Simulation summary

Q: What does HSE give for the lithium silver telluride LiAgTe (F-43m)?
A: The E_form is -0.69 eV per atom.

Task: estimate the r²SCAN+rVV10 result for MgKHF2 (P4mm).
Answer: magnetization M 0.00 μ_B/atom

Task: estimate the r²SCAN result for intermetallic CaPtIn2 (Cmcm).
Answer: width of the spectral range with hyperbolic behavior 0.00 eV, C* value in CIELAB colour space 6, CIE 1976 lightness (L*) 76, red–green coordinate a* 5, b* -3 and minimum ħω_p over polarizations 3.92 eV

Task: estimate the r²SCAN result for the rubidium cadmium fluoride Rb2CdF4 (I4/mmm).
Answer: electronic contribution to the dielectric constant 2.17